Computed values

Calculations on hexagonal Al3Ta3As8 (#174) with PET-OMat-S (machine-learned potential) yield an elastic modulus C44 of 2.69 GPa.
With DFT (PBEsol), we obtain for monoclinic ScGa3O6 (#8) ((001) in-plane biaxial strain of +3%) (remark: doubtful) a hole effective mass mh* harmonically averaged over directions of 1.027 m₀.
Calculations on rock-salt vanadium monoxide (#225) with DFT (PBE) yield a N(E) within ~0.2 eV of EF of 1.252 states/eV per atom and a mean carrier speed at the Fermi energy of 4.116 10⁵ m/s.
With r²SCAN+rVV10, we obtain for monoclinic hafnium trisulfide (HfS3) (#11) ((001) in-plane biaxial strain of +4.5%) an average electron effective mass of 0.64 m₀.
With r²SCAN+rVV10, we obtain for 2H-WSe2 (P63/mmc) (+3.6% biaxial strain in the (0001) plane, other dimensions held) a theoretical minimum vertical band gap of 1.224 eV. As measured, unstrained WSe2 (2H, P63/mmc) has a smallest direct gap of 1.78 eV (single crystal, 117 K, A exciton series limit, n = 2 to 5, thickness above 200 nm, exciton absorption series).
With r2SCAN meta-GGA, we obtain for Pt2Ni6GeSi7 (Pm) a mean atomic volume of 12.9 Å³ per atom.
Calculations on orthorhombic BaCaHf2O6 (#25) with DFT (PBE) yield a formation enthalpy of -3.35 eV atom⁻¹.
With DFT (PBE), we obtain for Pb3CdS2Te2 (P4/mmm) a formation enthalpy of -0.36 eV atom⁻¹.